First-principles data

According to PET-OMat-S (machine-learned potential), Ti7PtAg4 (C2/m) has a bulk modulus B of 109 GPa.
According to DFT-HSE06, an In-on-Sc substitution (InSc) (site 3 of 3) in Sc$_{5}$S$_{6}$ (C2/m) (1 in 15) has a ΔE$_{sub}$ of 4.35 eV.
At the DFT-PBEsol level, an Au-on-Ag substitution (AuAg) in Al$_{2}$Ag$_{3}$La (P6/mmm) (11.1% Au) shows a DOS near E$_{F}$ (about ±0.4 eV) of 0.566 states/eV per atom.
At the MACE-MPA-0 (machine-learned potential) level, MoV$_{2}$O$_{6}$ (P4$_{2}$/mnm) (remark: doubtful: it relaxed to a cell whose proportions differ from the given one's by over 8%) shows an average volume per atom of 11.0 Å^3/atom.
According to HISS, the AgBaSi (100) surface (Immm) (6.7 Å film) (remark: doubtful: it includes the strain energy of another functional's geometry) has an E$_{surf}$ of 0.73 J/m2.
According to DFT-r2SCAN, a Cu-on-Ag substitution (CuAg) in AgP$_{3}$O$_{8}$ (C2/m) (1 in 4) has a ΔE$_{sub}$ of 0.36 eV.
At the DFT-PBEsol level, a neutral As-on-Sn antisite in K2PbSnAs2 (P3m1) (24-atom cell) (remark: doubtful) shows a total magnetic moment per cell of 0.090 Bohr magnetons and a largest atomic spin magnetic moment of 0.016 Bohr magnetons.
At the rev-vdW-DF2 level, the SnIn$_{2}$Rh$_{2}$ (100) surface (P4/mbm) (7.1 Å film) shows a WF of 4.65 eV.
According to DFT-PBEsol, Ga substituting for Cd in Mg2CdZnS4 (I-42m) (1 in 4) has a calculated maximum bandgap in the neighbourhood of the Fermi energy of 1.870 eV and a calculated E$_{LUMO}$ − E$_{HOMO}$ of 0.000 eV.
According to DFT (LDA), S substituting for Te (10-fold site) in Tl5Te3 (I4/mcm) (1 in 12) has a DOS near E$_{F}$ (about ±0.4 eV) of 0.341 states/eV per atom.
At the LC-ωPBE level, ordered LiBa$_{0.5}$Sr$_{0.25}$Ca$_{0.25}$Bi (C2/m) shows a calculated E$_{gap}$ of 4.65 eV.
At the DFT-r2SCAN level, the ordered Mg$_{0.5}$Zn$_{0.5}$S (001) surface (Pnma) (6.9 Å film) shows an IP of 6.46 eV.
At the DFT-PBEsol level, a film with its surfaces parallel to the (110) planes of Al$_{5}$Cu$_{4}$Rh (about 9 Å thick ({310} on the underlying cubic axes)) shows a DOS near E$_{F}$ (about ±0.2 eV) of 0.339 states/eV per atom.
At the DFT-r2SCAN level, a Sc-on-Cr substitution (ScCr) in CrMgO$_{3}$ (R$\bar{3}$) (1 in 8) shows a ΔE$_{sub}$ of -3.01 eV.
According to DFT-HSE06, Ba4Pt4In2SnPbGe8 (I4mm) has a ΔH$_{f}$ of -0.65 eV atom⁻¹.
According to DFT-r2SCAN, the Al$_{4}$Co$_{5}$W (110) surface (P4/mmm) (7.8 Å film) has an E$_{surf}$ of 2.65 J/m2.
According to DFT-r2SCAN, MoNa$_{2}$Cl$_{2}$F$_{4}$ (C2/m) (remark: doubtful) has an electron effective mass of 8.87 m_0.
According to HISS, the V$_{8}$N (100) surface (P4$_{2}$/mnm) (12.9 Å film) has a WF of 4.81 eV.
According to HSE06@PBE, a neutral Te-on-S antisite defect (TeS) (site 2 of 2) in ordered MoSSe$_{0.5}$Te$_{0.5}$ (P3m1) (24-atom cell) has a calculated maximum bandgap in the neighbourhood of the Fermi energy of 0.859 eV and a calculated E$_{LUMO}$ − E$_{HOMO}$ of 0.859 eV.
At the DFT-HSE06 level, the (001) surface of WCr (Imma) (4.3 Å film) shows a calculated E$_{gap}$ of 0.00 eV.
At the optPBE-vdW level, Co$_{3}$AlMo$_{2}$Ti$_{6}$ (Cmmm) (remark: doubtful: it includes the strain energy of another functional's geometry) shows an energy of mixing ΔE$_{mix}$ (reference states: Ti$_{3}$MoAl$_{2}$ and Ti$_{3}$MoCo$_{2}$, both in space group Cmmm) of 42.77 meV per atom.
According to DD-PBE0, a Cd-on-Mn substitution (CdMn) in WZn$_{2}$MnO$_{6}$ (R3) (1 in 4) (remark: not the ground state) has a calculated maximum bandgap in the neighbourhood of the Fermi energy of 2.366 eV, a calculated E$_{LUMO}$ − E$_{HOMO}$ of 2.366 eV, a total magnetic moment per cell of 15 Bohr magnetons and a largest atomic spin magnetic moment of 4.275 Bohr magnetons.
At the DFT-r2SCAN level, the hexagonal VSi$_{2}$ (11$\bar{2}$0) surface (7.6 Å film) shows a DOS near E$_{F}$ (about ±0.2 eV) of 0.600 states/eV per atom.
At the DFT-r2SCAN level, a Lu-on-Y substitution (LuY) in CuYMg (P$\bar{6}$2m) (16.7% Lu) shows a DOS near E$_{F}$ (about ±0.4 eV) of 0.764 states/eV per atom.
At the r2SCAN+D3(BJ)+SOC level, the Hf$_{4}$CN$_{3}$ (110) surface (P4/mmm) (4.5 Å film) (remark: doubtful) shows a DOS near E$_{F}$ (about ±0.2 eV) of 0.455 states/eV per atom.
According to DFT-PBEsol, a neutral Cl vacancy (site 2 of 2) in Cs2TaOCl5 (I4mm) (36-atom cell) (remark: doubtful) has a total magnetic moment per cell of 0.500 Bohr magnetons and a largest atomic spin magnetic moment of 0.142 Bohr magnetons.
According to DFT-PBEsol, a neutral Ti interstitial (Ti$_{i}$) in Ti$_{3}$N (P6$_{3}$22) (24-atom cell) has a DOS near E$_{F}$ (about ±0.4 eV) of 0.805 states/eV per atom.
According to DFT-r2SCAN, a Hg-on-In substitution (HgIn) (site 3 of 7) in In$_{7}$P$_{4}$As$_{3}$ (Cm) (4.76% Hg) has a length of lattice vector a of 18.49 Å, a unit cell dimension b of 4.228 Å, a cell length c of 10.37 Å, an average bond length at the dopant site (4 nearest neighbors) of 2.595 Å and a relative change in mean atomic volume of -0.201 %.
At the DFT-HSE06 level, Zr8C4O (P-4m2) shows a DOS near E$_{F}$ (about ±0.4 eV) of 0.369 states/eV per atom.
At the DFT-HSE06 level, a neutral Ca-on-Sc antisite defect (CaSc) (site 1 of 2) in Sc$_{4}$CaSe$_{5}$ (C2/m) (30-atom cell, from the pure elements) (remark: doubtful: it includes the strain energy of another functional's geometry) shows an E$_{form}$ of -0.48 eV.
At the DFT-HSE06 level, the AlRh$_{3}$ (100) surface (I4/mmm) (3.8 Å film) shows a calculated E$_{gap}$ of 0.00 eV.
At the PET-OMAD-S+D3(BJ) (machine-learned potential) level, a neutral P-on-Ga antisite defect (PGa) (next to 2 As and 2 P) in Al$_{4}$Ga$_{3}$P$_{2}$As$_{5}$ (I$\bar{4}$m2) (28-atom cell, from the pure elements) shows an E$_{form}$ of 2.18 eV.